Calculated properties

| compound | symmetry | system | functional | remark | result |
|---|---|---|---|---|---|
| cobalt monosilicide | #198 | freestanding 1.75-nm-thick (100)-oriented thin film, thickness 32 atomic layers, two mixed Co/Si surfaces, each cut 0.87 Å above the underlying Co/Si layer | r²SCAN | magnetic here, unlike the bulk, perhaps spuriously; functionals differ widely on its moments | N(EF) 0.266 states/(eV atom) |
| iridium | #225 | H atoms randomly occupying interstitial sites, c = 12.0/100 per lattice site | LDA on PBEsol geometries | - | N(EF) 0.83 states/(eV atom) |
| rhodium monosilicide | #198 | randomly located rhodium vacancy defects (V_Rh), c = 6.2/100 per lattice site, or 12% relative to Rh sites only | GGA-PBEsol | - | N(EF) 0.21 states/(eV atom) |
| ruthenium monoaluminide | #221 | unsupported nanowire of diameter 0.57 nm with its axis along [111], made, 10-atom Al5Ru5 repeat unit | r²SCAN | magnetic here, unlike the bulk, perhaps spuriously; a lower magnetic state may have been missed | N(EF) 0.423 states/(eV atom) |
| cobalt disilicide | #225 | randomly located silicon vacancy defects (V_Si), c = 12.1/100 per lattice site, or 18% relative to Si sites only | GGA-PBEsol | the lattice partly rebuilt itself on relaxing; a cell changed shape, which a film might not allow; not fully relaxed | N(EF) 0.38 states/(eV atom) |
| gold | #225 | freestanding 1.19-nm-thick (111)-oriented thin film, 5 monolayers | PBEsol on rescaled r²SCAN geometries | - | N(EF) 0.303 states/(eV atom) |
| elemental silver | #225 | unsupported nanowire of diameter 1.32 nm with its axis along [110], made, 23 atoms/cell | RPBE on rescaled r²SCAN geometries | - | N(EF) 0.294 states/(eV atom) |
| rhodium aluminide | #221 | random substitution of rhodium by chlorine, c = 2.8/100 per lattice site, or 6% relative to Rh sites only | LDA on PBEsol geometries | many defects may have changed form on relaxing | N(EF) 0.24 states/(eV atom) |
| titanium mononitride | #225 | randomly located nitrogen vacancy defects (V_N), c = 5.8/100 per lattice site, or 12% relative to N sites only | LDA on PBEsol geometries | - | N(EF) 0.42 states/(eV atom) |
| tantalum disilicide | #180 | random substitution of tantalum by silicon, c = 5.8/100 per lattice site, or 17% relative to Ta sites only | r²SCAN on PBEsol geometries | many defects may have changed form on relaxing | N(EF) 0.29 states/(eV atom) |
| molybdenum | #229 | C atoms randomly occupying interstitial sites, c = 6.0/100 per lattice site | r²SCAN on PBEsol geometries | - | N(EF) 0.62 states/(eV atom) |
| scandium trialuminide | #221 | freestanding 1.18-nm-thick (111)-oriented thin film, slab of 5 atomic layers, ordered N adlayer (3.5 atoms/nm²) on the top surface | RPBE on rescaled r²SCAN geometries | - | Fermi-level DOS normalized per conductor atom 0.381 states/(eV atom) |
| cobalt metal | #194 | random substitution of cobalt by phosphorus, concentration of 12.0 per 100 lattice sites, magnetic moments initialized parallel | LDA on PBEsol geometries | - | N(EF) 1.0 states/(eV atom) |
| iridium monosilicide | #62 | O atoms randomly occupying interstitial sites, c = 3.0/100 per lattice site | LDA on PBEsol geometries | - | N(EF) 0.32 states/(eV atom) |
| titanium monocarbide | #225 | randomly located titanium vacancy defects (V_Ti), c = 5.8/100 per lattice site, or 12% relative to Ti sites only | LDA on PBEsol geometries | many defects may have changed form on relaxing; some light atoms bonded to each other | N(EF) 0.29 states/(eV atom) |
| amorphous phase of Al2Y | - | structure obtained by quenching the liquid | LDA on PBEsol geometries | a learned potential made the glass | DOS at the Fermi level 0.59 states/(eV atom); energy above the Fd-3m crystal 0.242 eV/atom |
| aluminium | #225 | unsupported nanowire of diameter 0.45 nm with its axis along [111], made, 7 atoms/cell | PBEsol on rescaled r²SCAN geometries | - | N(EF) 0.218 states/(eV atom) |
| niobium trialuminide | #139 | atomic site-swapping disorder, D0₂₂ long-range order S = 0.50, where S = 1 is the ordered compound and S = 0 the random solid solution | LDA on PBEsol geometries | a cell changed shape, which a film might not allow | N(EF) 0.46 states/(eV atom); excess energy per atom over the defect-free crystal 0.246 eV/atom |
| TaN | P-6m2 | free-standing 1.14 nm diameter [2-1-10] nanowire, 28 atoms per repeat, as Ta14N14 | RPBE on rescaled r²SCAN geometries | - | N(EF) 0.309 states/(eV atom) |
| Ru2Si | #62 | atomic site-swapping disorder, LRO parameter 0.74, ordered = 1, random = 0 | r²SCAN on PBEsol geometries | - | N(EF) 0.62 states/(eV atom); excess energy per atom over the defect-free crystal 0.109 eV/atom |
| AlIr | #221 | freestanding 0.64-nm-thick (110)-oriented thin film, slab of 3 atomic layers, ordered O adlayer (7.9 atoms/nm²) on the top surface | r²SCAN | - | Fermi-level DOS normalized per conductor atom 0.421 states/(eV atom) |
| ruthenium metal | #194 | random substitution of ruthenium by phosphorus, c = 6.2/100 per lattice site | LDA on PBEsol geometries | - | N(EF) 0.80 states/(eV atom) |
| PdAl | P213 | antisite disorder, long-range order parameter 0.00, where 1 is ordered and 0 random | LDA on PBEsol geometries | the lattice partly rebuilt itself on relaxing; a cell changed shape, which a film might not allow | N(EF) 0.30 states/(eV atom); excess energy per atom over the defect-free crystal 0.247 eV/atom |
| hafnium mononitride | #225 | random substitution of nitrogen by chlorine, c = 2.9/100 per lattice site, or 6% relative to N sites only | GGA-PBEsol | - | N(EF) 0.32 states/(eV atom) |